First-principles data

Compound & Space group & Theory & Result \\
\hline
SrAg2SiS4 & I222 & PET-MAD-S 1.6+D3(BJ) (machine-learned potential) & lowest optical phonon at the zone centre (negative if imaginary) 51.37 cm⁻¹ \\
Y$_{3}$LuO & Pm-3m, no. 221 & rVV10 & density of states within about 0.4 eV of the Fermi level 1.122 states/eV per atom \\
HfNbCu2Si4 & P4mm & r2SCAN+SOC & volume 14.5 Å³ per atom \\
LaZrZn6 & P-6m2 & MACE-MPA-0 (machine-learned potential) & shear modulus (Hill average) 21.45 GPa; Young's modulus (Hill average) 58.22 GPa; elastic constant C11 86.86 GPa; elastic constant C12 61.91 GPa; elastic constant C13 48.25 GPa; elastic constant C33 123.8 GPa \\